Calculations on CoCuPt2NiAl5 (Amm2) with r2SCAN yield a mean interatomic distance between copper and its 8 nearest neighbouring atoms of 2.581 Å.